We ran PBEsol on HSE06 geometries on a B_Si-Siᵢ pair in diamond cubic elemental silicon (Fd3̄m) (charge 0, spin 1/2, about Cs symmetry, nucleus: Si with 4 Si at 2.34 to 2.35 Å, 3.48 Å from the atom with the most spin, mean of 2 alike) (remark: this charge is never the stable one; the isotropic part lacks core polarization) and found that its isotropic ²⁹Si hyperfine coupling a is -19.5 MHz and its axial ²⁹Si hyperfine coupling b (A∥ = a + 2b) is -2.55 MHz.